First-principles data

Crystal; Space group; Case; Functional; Remark; Result
hexagonal titanium(IV) selenide; No. 194; -; TM; doubtful: it includes the strain energy of another functional's geometry; E_f -1.05 eV per atom
rhombohedral Pb3 Sn1 Te5 Zn1; No. 160; -; optB88-vdW; doubtful: it includes the strain energy of another functional's geometry; E_f -0.32 eV per atom
pseudobrookite Ga2TiO5; -; -; hybrid DFT (HSE06); -; "calculated E_g (direct) 4.683 eV; median of the energy distribution of optical transitions 9.073 eV"
orthorhombic Cd2 Pb3 Se2 Te3; No. 71; -; MACE-MPA-0 (machine-learned potential); without LO-TO splitting; ω_max(Γ) 139 cm^-1
orthorhombic Ge1 Ni1 Pd1 Si1 Sr1; No. 28; -; DFT (PBEsol); -; E_f -0.66 eV per atom
rhombohedral Ag1 Pt1; No. 166; (0001) in-plane biaxial strain of -0.5%; MS1; -; atomic volume 15.5 Å^3/atom
orthorhombic Ba3 O7 Ti2; No. 44; -; rigid-ion Morse (force field); doubtful; bulk modulus 121 GPa
tetragonal Cu1 Fe2 Zr3; No. 123; -; MACE-MPA-0 (machine-learned potential); -; E_f -0.17 eV per atom
tetragonal As1 Ni5 Tl1; No. 123; -; DFT (r2SCAN); -; "ρ_calc 10.37 g/cm³; mean nearest-neighbor separation 2.413 Å; unit-cell edge length a 3.752 Å; c lattice constant 6.517 Å; mean distance between the thallium site and the 12 closest atoms 2.663 Å"
monoclinic Al2 Sn4 Sr3; No. 12; -; DFT (PBEsol); without LO-TO splitting; ω_max(Γ) 256 cm^-1
tetragonal Mg1 O4 Sn3; No. 107; constrained to the CdSn3O4 lattice; DFT (r2SCAN); -; calculated E_g 1.56 eV
YRu3AlSn; P63/mmc; -; DFT (r2SCAN); -; atomic volume 18.2 Å^3/atom
hexagonal tungsten mononitride; No. 186; (0001) in-plane biaxial strain of +1.6%; DFT (PBEsol); doubtful; energy difference ΔE with respect to the unstrained lattice 8.515 meV/atom
Hf3FeIr2; P4/mmm; +2.4% biaxial strain in the (001) plane; DFT-LDA; doubtful; net spin moment 0.11 Bohr magnetons per atom
rhombohedral Hg1 S2 Se1 Zn2; No. 160; -; Stillinger-Weber (force field); -; "elastic stiffness coefficient c44 25.05 GPa; polycrystalline Poisson's ratio ν (Hill average) 0.348; longitudinal acoustic velocity (polycrystalline average) 4.347 km/s; speed of sound (shear waves, polycrystal) 2.097 km/s; θ_D from the mean sound velocity 249.2 K"
tetragonal Ag1 Bi1 Sr2; No. 123; relaxed from P4/mmm polymorph 1; PET-OMAD-S (machine-learned potential); -; "elastic stiffness coefficient c44 17.98 GPa; polycrystalline Poisson's ratio ν (Hill average) 0.306; longitudinal acoustic velocity (polycrystalline average) 2.761 km/s; speed of sound (shear waves, polycrystal) 1.460 km/s; θ_D from the mean sound velocity 154.4 K"
monoclinic Al1 In3 Se4; No. 8; P1 configuration, 0% heteroatomic pairs; r2SCAN-L; doubtful: it includes the strain energy of another functional's geometry; ΔE relative to the Cm configuration 6.866 meV/atom
V4WRu; P4/mmm; -; DFT (r2SCAN); -; density of states within about 0.2 eV of the Fermi energy 0.588 states/eV per atom
orthorhombic Cd2 La1 Pt1; No. 63; -; hybrid DFT (HSE06); -; density of states within about 0.2 eV of the Fermi energy 0.313 states/eV per atom
triclinic Cl2 Pt1 S1; No. 2; (100) in-plane biaxial strain of -1.2%; r2SCAN+rVV10; -; "longest Cl–X distance (X = first-shell neighbor) 2.385 Å; strain perpendicular to the (100) plane 1.650 %"
monoclinic Co3 Pd1 Te8; No. 12; -; hybrid DFT (HSE06); -; calculated E_g 0.00 eV
trigonal Al2 As3 Ga2 P1; No. 156; [0001] axis strained uniaxially by -1%; hybrid DFT (HSE06); -; "calculated E_g (direct) 1.820 eV; harmonic mean of the directional hole effective masses 0.242 m0; energy difference ΔE with respect to the unstrained lattice 1.084 meV/atom; uniaxial stress (+ tensile, − compressive) -1.561 GPa"
monoclinic O3 Pb1 Ru1; No. 11; -; MACE-MPA-0+D3(BJ) (machine-learned potential); doubtful: it relaxed to a cell whose proportions differ from the given one's by over 8%; atomic volume 13.4 Å^3/atom
tetragonal Au2 Hg1 Sc3; No. 123; -; DFT (PBEsol); -; E_f -0.73 eV per atom